An O atom (bonded to 1 In, 1 Ga and 2 Zn; 2.96 Å from the defect) at interstitial H (charge -1; as a hydroxyl; nearest metals Zn at 2.5 Å, In at 2.7 Å, Zn at 2.7 Å, Ga at 3.0 Å and Zn at 3.2 Å) in low-density a-InGaZnO₄ model with ρ = 5.24 g·cm⁻³ was studied in r2SCAN (remark: such values missed their lab check; a learned potential made the glass; metals trap two of the electrons, and in HSE06 such forms are almost never as stable as charge +1; includes a lasting rearrangement of the glass), where its ¹⁷O C_Q equals -2.88 MHz and its electric field gradient asymmetry parameter equals 0.56.